Simulation summary

We ran HISS on Fe incorporated on the Zr sublattice (FeZr) in monoclinic ZrO2 in P2_1/c (total magnetization (μB): 6 for q = +2, 5 for q = +1) (remark: the host also self-traps holes; such values missed their lab check) and found that its vertical photoionisation energy for hole release from charge state +2 is 2.27 eV.
We ran HSE on Ni on Mg's site in MgO in Fm-3m (net spin 2 μB at charge 0 and 1 μB at charge -1) (remark: such energies were too low in their lab check) and found that its optical ionization energy (vertical) for electron detrapping from charge -1 is 2.44 eV and its vertical photoluminescence energy for hole capture at charge -1 is 4.10 eV.
We ran HSE on the complex formed by N incorporated on the O sublattice and F at an interstitial site (N_{O}–F_{i}) in low quartz (SiO2) (total magnetization (μB): 0 for q = 0, 1 for q = -1) (remark: a lower electronic state was found; such energies were too low in their lab check) and found that its optical ionization energy (vertical) for electron detrapping from charge -1 is 6.94 eV and its vertical photoluminescence energy for hole capture at charge -1 is 0.88 eV.
When Zn on Ti's site in rutile TiO2 in P42/mnm (net spin 0 μB at charge 0 and 1 μB at charge -1, in a metastable form at charge -1) is calculated with HISS (remark: one charge is never the lowest (negative U); depends on the cell's size; such values missed their lab check), the optical ionization energy (vertical) for electron detrapping from charge -1 is 1.91 eV.
When the complex formed by Si incorporated on the Hf sublattice and an O vacancy (SiHf–VO) in HfZrO4 in Pc (O site, CN = 2 Hf + 1 Zr, ⟨d⟩ = 2.11 Å, M = 1 μB (q = -1) and 0 μB (q = -2)) is calculated with HISS (remark: it has rearranged away from the named sites; such values missed their lab check), the optical ionization energy (vertical) for electron detrapping from charge -2 is 2.02 eV.
When the complex formed by Ga incorporated on the In sublattice and an In vacancy (GaIn–VIn) in bixbyite In2O3 in Ia-3 (In sites with 6 O ligands, mean bond length 2.18 Å, and 6 O ligands, mean bond length 2.19 Å, net spin moment 1 μB when the charge is -2 and 0 μB when it is -3, metastable geometry at charge -2) is calculated with DD-r²SCAN (remark: one charge is never the lowest (negative U); such values missed their lab check), the optical ionization energy (vertical) for electron detrapping from charge -3 is 2.35 eV.
When the complex formed by Ta incorporated on the Hf sublattice and H at an interstitial site (Ta_{Hf}–H_{i}) in monoclinic HfO2 in P2_1/c (total magnetic moment 1 μB for q = -1 and 2 μB for q = -2, metastable configuration at q = -1) is calculated with r²SCAN (remark: the pair isn't bound at some charges; such energies were too low in their lab check), the optical ionization energy (vertical) for electron detrapping from charge -2 is 0.90 eV.
We ran DD-r²SCAN on the complex formed by Ge incorporated on the Si sublattice and P incorporated on the Si sublattice (GeSi–PSi) in β-Si3N4 (total magnetic moment 0 μB for q = -1 and 1 μB for q = -2, metastable configuration at q = -2) (remark: it has rearranged away from the named sites; one charge is never the lowest (negative U); such values missed their lab check) and found that its optical ionization energy (vertical) for electron detrapping from charge -2 is 2.53 eV and its vertical photoluminescence energy for hole capture at charge -2 is 4.42 eV.
We ran DD-r²SCAN on the complex formed by P incorporated on the N sublattice and a N vacancy (PN–VN) in GaN (total magnetic moment 0 μB for q = +1 and 1 μB for q = 0, metastable configuration at q = +1) (remark: such values missed their lab check) and found that its optical ionization energy (vertical) for electron detrapping from charge 0 is 1.61 eV, its vertical photoluminescence energy for hole capture at charge 0 is 2.08 eV and its vertical photoionisation energy for hole release from charge state +1 is 3.65 eV.
When C incorporated on the O sublattice (CO) in hexagonal La2O3 in P-3m1 (total magnetic moment 1 μB for q = +3 and 2 μB for q = +2, metastable configuration at q = +2) is calculated with r²SCAN (remark: one charge is never the lowest (negative U); such energies were too low in their lab check), the optical ionization energy (vertical) for electron detrapping from charge +2 is 2.00 eV.